Within PBE, Au4In3Sn (Pmm2, No. 25) (-3.6% uniaxial strain along [001]) is found to have a strain averaged over the two transverse directions of 1.631 %.
Within PBE+D3(BJ), VHfSSe3 (P3m1, No. 156) (-1% uniaxial strain along [11-20]) is found to have a strain averaged over the two transverse directions of 0.211 %.
ScBi2FeO6 (R3, No. 146) (-1.2% uniaxial strain along [0001]) was studied in PBEsol, where its strain averaged over the two transverse directions equals 0.216 %.
MgZnO2 (P4mm, No. 99) (-0.75% uniaxial strain along [001]) was studied in PBEsol, where its strain averaged over the two transverse directions equals 0.238 %.
scandium sesquioxide (Sc2O3) (P-3m1, No. 164) (+1.2% uniaxial strain along [11-20]) was studied in PBEsol, where its strain averaged over the two transverse directions equals -0.537 %.
Within r2SCAN, In3AlP3As (P3m1, No. 156) (+1.5% uniaxial strain along [0001]) is found to have a strain averaged over the two transverse directions of -0.312 %.
hafnium(III) nitride (HfN) (P63/mmc, No. 194) (+1.6% uniaxial strain along [0001]) was studied in PBE, where its strain averaged over the two transverse directions equals -0.272 %.
Within PBEsol, PbCdSSe (R3m, No. 160) (+1% uniaxial strain along [0001]) is found to have a strain averaged over the two transverse directions of -0.355 %.
Fe7CoNi6 (P4/mmm, No. 123) (+1.2% uniaxial strain along [001]) was studied in PBEsol, where its strain averaged over the two transverse directions equals -0.465 %.
Hf2ZrTiO8 (I-42m) (+1% uniaxial strain along [110]) was studied in r2SCAN, where its strain averaged over the two transverse directions equals -0.541 %.
wurtzite HgS (P63mc) (-2.4% uniaxial strain along [11-20]) was studied in PBE, where its strain averaged over the two transverse directions equals 0.841 %.
ScInGa2O6 (R3, No. 146) (-2% uniaxial strain along [1-100]) was studied in PBEsol, where its strain averaged over the two transverse directions equals 0.712 %.
Within PBE, InGa4P3As2 (R3m, No. 160) (+1% uniaxial strain along [0001]) is found to have a strain averaged over the two transverse directions of -0.179 %.
Mo3Cr3Si2 (R32, No. 155) (-3% uniaxial strain along [0001]) was studied in PBEsol, where its strain averaged over the two transverse directions equals 0.893 %.
Within PBE, Ti7CN6 (R-3m, No. 166) (-1.2% uniaxial strain along [0001]) is found to have a strain averaged over the two transverse directions of 0.303 %.
IrCo2 (P-3m1) (+2.4% uniaxial strain along [0001]) was studied in PBEsol (remark: not the ground state), where its strain averaged over the two transverse directions equals -0.403 %.